gas-phase reaction Y(tfac)3 → Y(tfac)2 + tfac, tfac: trifluoroacetylacetonato by PBE0-D3(BJ) → Y-O distance to the leaving ligand in the reactant 2.247 Å, total Wiberg-Mayer bond order to the leaving ligand 0.85, Bader charge on the leaving ligand in the reactant -0.79 e, electronic dissociation energy to unrelaxed fragments 621 kJ/mol
gas-phase reaction Y(dmae)3 → Y(dmae)2 + dmae, dmae: 2-dimethylaminoethoxo by PBE0-D3(BJ) → Y-O distance to the leaving ligand in the reactant 2.124 Å, Y-N distance to the leaving ligand in the reactant 2.683 Å, total Wiberg-Mayer bond order to the leaving ligand 0.90, Bader charge on the leaving ligand in the reactant -0.75 e, electronic dissociation energy to unrelaxed fragments 554 kJ/mol